Computed values

amorphous SnO2–SiO2–ZnO–In2O3 (46.8 mol% SnO2, 30.9 mol% SiO2, 16 mol% ZnO, 6.4 mol% In2O3)
functional: r2SCAN with HSE06's shift
remark: a learned potential made the glass
n at 633 nm: 1.903